Formula, Symmetry, Theory, Bulk elastic modulus [GPa]
CdHgSTe, Cm, PET-OMAD-S (machine-learned potential), 48